{"compound": "GaAlB2P4", "space_group": "No. 6", "method": "DFT-HSE06", "calculated Eg (direct) [eV]": 1.328}
{"compound": "LuAuSi", "space_group": "No. 194", "method": "DFT-HSE06", "remark": "doubtful: it includes the strain energy of another functional's geometry", "ΔEf [eV/atom]": -0.80}
{"compound": "Pt2CoIn", "space_group": "No. 123", "method": "MS1", "ΔEf [eV/atom]": -0.38}
{"compound": "CrRh2Sn", "space_group": "No. 139", "system": "+2% uniaxial strain parallel to [110]", "method": "DFT-HSE06", "calculated energy band gap [eV]": 0.00}
{"compound": "ZnSiN2", "space_group": "No. 160", "method": "CAM-B3LYP", "mean atomic volume [Å³/atom]": 10.5}
{"compound": "HgSbAs", "space_group": "No. 156", "method": "rev-vdW-DF2", "remark": "without LO-TO splitting", "highest optical phonon frequency at Γ [1/cm]": 184}
{"compound": "PbSn2ZnS4", "space_group": "No. 8", "system": "+3% (100) biaxial strain, out-of-plane dimension fixed", "method": "DFT-r2SCAN", "average nearest-neighbor distance [Å]": 2.494, "shortest Pb–X distance (X in the first shell) [Å]": 2.739, "maximum first-shell bond length around lead [Å]": 3.481}
{"compound": "Ni2CuAg5", "space_group": "No. 10", "method": "DFT (LDA)", "remark": "doubtful: it includes the strain energy of another functional's geometry", "E_mix (ref. NiCu3 and NiAg3, both R-3m) [meV per atom]": 59.49}